crystal & symmetry & case & functional & E$_{vac}$ − E$_{VBM}$ [eV] \\
\hline
B3 MgS(110) surface & - & MgS termination above MgS, from the bulk band edges & HSE06 & 7.2 \\
double perovskite WCaSr$_2$O$_6$(10$\bar{1}$) surface & P2$_1$/c & O termination above O, from the bulk band edges & r2SCAN & 6.0 \\